When Br3Pu (P63/m, no. 176) is calculated with DFT (r2SCAN), the maximum local spin moment is 5.042 μ_B. When C substituting for N (CN) (next to 4 In) in AlGaIn4N6 (R3, no. 146) (site fraction 1/12) is calculated with vdW-DF-cx (remark: doubtful: it includes the strain energy of another functional's geometry), the substitution energy E_sub is 3.72 eV. When Cl substituting for S (ClS) in Al2SSe2 (I41md, no. 109) (site fraction 1/6) is calculated with DD-PBE0, the theoretical electronic gap between occupied and empty levels is 0.000 eV. When ordered Ge0.5Sn0.5O2 (I41md, no. 109) is calculated with DFT (LDA) (remark: doubtful: it includes the strain energy of another functional's geometry), the formation energy per atom is -1.99 eV/atom. We ran DFT (PBEsol) on a (100)-oriented film of As5Sc4Ti (approximately 8 Å thick, {310} in cubic notation, with hafnium replacing the outermost scandium) and found that its average nearest-neighbor distance is 2.566 angstrom, its distance between the outermost atomic planes is 8.016 angstrom and its substituent–host nearest-neighbor distance in the film is 2.510 angstrom. We ran optPBE-vdW on C2MgZr3 (P63/mmc, no. 194) and found that its average DOS within approximately ±0.4 eV of the Fermi level is 0.574 states/eV per atom. We ran DFT (PBEsol) on Au6In2Sn (C2/m, no. 12) and found that its formation energy per atom is -0.12 eV/atom. When a neutral Ba vacancy (VBa) in BaGa2Ge2 (Cmcm, no. 63) (30-atom host supercell) is calculated with r2SCAN+SOC, the average DOS within approximately ±0.4 eV of the Fermi level is 0.210 states/eV per atom.